When the recoil ejection of WO from the surface of initially clean W(110) surface with O at a coverage of 4.7 × 10¹⁴ cm⁻² (collective kick of the WO unit (shared ligands in) along the surface normal, outward, 10 W–W, 1 W–O and 2 O–W bonds to the surface, W at −1.15 Å relative to the highest atom, 0.85 nm² cell, 0 K, one 16.07 eV trajectory) is calculated with r²SCAN molecular dynamics, the potential energy gain after 14.51 fs is 2.01 eV, the potential energy gain after 29.15 fs is 3.58 eV, the potential energy gain after 44.85 fs is 5.07 eV, the potential energy gain after 62.08 fs is 7.08 eV, the potential energy gain after 80.08 fs is 8.35 eV and the potential energy gain after 104.08 fs is 10.92 eV.
We ran r²SCAN molecular dynamics on the recoil ejection of Si from the surface of a-SiO2 surface with 4.1 Si-CH3 moieties per nm² (individual trajectory of silicon recoiling perpendicularly outward from 5.60 Å below the slab's highest atom, initial kinetic energy 28.22 eV, 4 Si–O bonds to the surface, 0 K, 1.45 nm² cell) (remark: a learned potential made the glass) and found that its potential energy gain after 38.49 fs is 20.20 eV, its potential energy gain after 47.49 fs is 21.57 eV, its potential energy gain after 57.99 fs is 22.79 eV, its potential energy gain after 71.49 fs is 23.83 eV, its potential energy gain after 86.49 fs is 24.32 eV and its potential energy gain after 101.49 fs is 23.93 eV.